## Mg_4/GaN(101̄0) (clean surface), lowest heaped or upright form
r²SCAN+rVV10 results
shortest Mg-Mg bond length in the cluster: 2.78 Å
closest contact with a surface N atom: 2.05 Å
net spin magnetisation of the cluster by Hirshfeld partitioning: 0.0 μ_B
adhesion energy relative to the free cluster frozen in its supported geometry (positive = bound): 6.55 eV